Computed values

| Crystal | Case | Method | Remark | Strain energy referenced to the fully relaxed, stress-free cell [meV per formula unit] | Mean in-plane stress σ∥ (tension positive) [GPa] |
|---|---|---|---|---|---|
| perovskite-type NaTaO₃ | (110) film at +2% biaxial strain, space group Pna21 | DFT (PBEsol) | not checked against measurements | 32.3 | 4.7 |